individual tantalum atom adsorbed on the (111) surface of aluminum under an equibiaxial compressive strain of 1.5% by r2SCAN+rVV10 → nearest-neighbor Al distance at the lowest-energy site 2.36 Å, Δz from the clean surface's topmost atom, at the most stable binding site 1.56 Å, absolute value of the Hirshfeld-projected spin moment on the adatom, most stable site 0.00 μB